1. ScTe3 (Cmcm), sheet, 2 layers: r2SCAN+D3(BJ) density of states within about 0.2 eV of the Fermi energy 0.218 states/eV per atom
2. monoclinic HfSSe (C2/m, no. 12), 2D slab, 2L: r2SCAN+D3(BJ) E_vac − E_VBM 6.13 eV
3. triclinic Ta2Bi4O11 (P-1, no. 2), Hf atom occupying a Ta lattice site (Hf_{Ta}) (site 1 of 2), 1 out of 4: BLYP total spin magnetic moment of the cell 0.999 μB, maximum site-projected spin moment 0.168 μB
4. tetragonal Zn2PdZr2 (P4/mbm, no. 127), neutral Zr antisite on the Zn site (Zr_{Zn}), 30 atoms per supercell, pure elements as reference: HSE (remark: doubtful: it includes the strain energy of another functional's geometry) defect formation enthalpy ΔH_f 1.26 eV
5. Ca4H6BrCl (C2/m): RPA@r2SCAN ΔH_f -1.12 eV atom⁻¹
6. tetragonal In2Cs4SeCl9 (I4/mmm, no. 139), middle dopant pair: r²SCAN (remark: doubtful: the run may have ended in a false, metastable or unconverged electronic or spin state) calculated largest E_g near the Fermi energy 2.375 eV, calculated HOMO-LUMO gap 0.141 eV
7. Sc4AsS3 (I4/mmm), (100) surface, 10.4 Å film: r2SCAN+D3(BJ)-ATM work function Φ 2.96 eV
8. rhombohedral MoNb4S10 (R3m, no. 160): r2SCAN+D3(BJ) a-axis length 3.302 Å, lattice parameter c 90.69 Å
9. rhombohedral BeCs4As2 (R-3m, no. 166): vdW-DF3-opt1 electron effective mass 0.29 m₀
10. hexagonal Al5W (P6322, no. 182), Si atom occupying a W lattice site (Si_{W}), 1 out of 8: LDA density of states within about 0.4 eV of the Fermi energy 0.306 states/eV per atom
11. trigonal Al3Au2AgSc3 (P31c, no. 159): HISS calculated band gap E_g 0.00 eV
12. Li2CdSiTe3Se (Cm): r²SCAN (remark: doubtful) m_h* (harmonic average over directions) 0.798 m₀